DFT results

DFT (LDA) predicts that Hf2ZrMoO8 (hafnium zirconium molybdenum oxide) (space group Amm2, no. 38) has a magnetic moment per atom of 0.2 Bohr magnetons per atom.
DFT-PBEsol gives ordered Hf0.25Zr0.75O2 (space group I-42m, no. 121) (ε_[110] = +1%, uniaxial) a unit cell dimension a of 5.073 Å, a length of lattice vector c of 10.33 Å, a D_calc of 7.248 g/cm3, a mean nearest-neighbour (NN) spacing of 2.071 Å, a minimum distance from O to its nearest neighbors of 2.065 Å and a longest O bond length in the first coordination shell of 2.084 Å.
DFT (LDA) gives CoCu4O5 (cobalt copper oxide) (space group P3m1, no. 156) a magnetic moment per atom of 0.3 Bohr magnetons per atom.
r2SCAN+D3(BJ) gives ScYO3 (scandium yttrium oxide) (space group Cm, no. 8) (remark: doubtful: it includes the strain energy of another functional's geometry) a formation energy per atom of -3.8 eV per atom.
DFT-PBE predicts that Mg2NiCu (space group P63mc) has a max. atomic spin moment ms of 0.000 μB.
PET-OMat-S (machine-learned potential) gives Sn2GeSi5 (space group Cm) a mean atomic volume of 24 A^3/atom.
r2SCAN0 predicts that CdZnAsCl (space group R3m, no. 160) has a theoretical band gap Eg of 0.5 eV.
PBEsol+U predicts that PdCoOTe (space group R3m, no. 160) has a magnetic moment per atom of 0.7 Bohr magnetons per atom.
DFT-PBEsol predicts that ordered Hf0.5Ti0.5O2 (space group P-4m2, no. 115) has a theoretical smallest valence-to-conduction band gap at the same k-point of 2.402 eV.
DFT-PBE predicts that AuAg2In (space group P3m1) has a mean atomic volume of 19 A^3/atom.
PBE+D3(BJ) predicts that Nb2O3Se (space group P3m1, no. 156) (+1.5% biaxial strain parallel to (0001)) has a unit cell dimension a of 3.111 Å, a length of lattice vector c of 10.37 Å, a D_calc of 5.979 g/cm3, a mean nearest-neighbour (NN) spacing of 2.185 Å, a minimum distance from O to its nearest neighbors of 2.061 Å and a longest O bond length in the first coordination shell of 2.318 Å.
SevenNet-0 (machine-learned potential) gives CoFe (space group C2/m) (+3% uniaxial strain along [010]) a strain-induced change in total energy of 4.044 meV atom⁻¹ and a uniaxial tensile stress (negative in compression) of 4.424 GPa.
DFT-PBEsol predicts that intermetallic W3Tc (space group Pm-3n, no. 223) has a D_calc of 17.48 g/cm3, a mean nearest-neighbour (NN) spacing of 2.563 Å, a unit cell dimension a of 4.979 Å and an average of the 12 shortest interatomic distances from the Tc site of 2.783 Å.
DFT (LDA) predicts that TiSi2O6 (space group C222, no. 21) has a formation energy per atom of -3.1 eV per atom.
DFT-PBEsol predicts that intermetallic Ni2Cu3 (space group C2/m, no. 12) (ε_[100] = -1%, uniaxial) has a strain-induced change in total energy of 0.949 meV atom⁻¹ and a uniaxial tensile stress (negative in compression) of -2.707 GPa.
DFT (LDA) predicts that MnNiP (manganese nickel phosphide) (space group Pnma, no. 62) has a magnetic moment per atom of 0.6 Bohr magnetons per atom.
DFT-PBE predicts that Sr2SnTiO6 (space group I4/m) has a frequency of the lowest Γ-point optical mode (negative values denote imaginary frequencies) of -45.32 cm^-1.
DFT (r2SCAN) predicts that LaPbAlNbO6 (space group I-4m2, no. 119) has a mean atomic volume of 12 A^3/atom.
DFT (LDA) predicts that TiAs (space group Fm-3m) has a density of states within about 0.2 eV of the Fermi energy of 0.709 states/eV per atom, a mean carrier speed at the Fermi energy of 4.691 10⁵ m/s and a ΔE (vs. P63/mmc phase) of 101.5 meV atom⁻¹.
DFT (r2SCAN) gives ordered Cd0.25Zn0.75Te (space group P3m1, no. 156) (+1.2% biaxial strain parallel to (0001)) an average electron effective mass of 0.12 m0.
DFT-PBEsol gives Co2ZrSnH6 (space group Amm2) (+1.6% biaxial strain in the (001) plane, other dimensions held) a magnetic moment per atom of 0.0 Bohr magnetons per atom.
GW (G0W0 from PBE) predicts that ordered Sn0.5Si0.5C (space group P-4m2, no. 115) has a theoretical band gap Eg of 1.7 eV.
DFT-PBEsol predicts that WNi2Al (space group Fm-3m) (on the lattice of TiNi2Al) has a magnetic moment per atom of 0.0 Bohr magnetons per atom.
DFT-PBE gives PbSiO3 (space group R32) a formation energy per atom of -1.6 eV per atom. In the lab, PbSiO3 (alamosite, P2/c) shows a formation enthalpy of -273.83 kcal/mol.